crystal  functional  remark  SD over sites of the lowest one-hop barrier from H on a metal to a hydroxyl, charge state -1 [eV]
interstitial H in amorphous InGaZnO4 of low density (4.75 g/cm³)  DD-PBE0  a learned potential made the glass; not checked against measurements; in r2SCAN it would probably ionise first at some sites; a larger cell would probably lower r2SCAN's barrier at some sites  0.37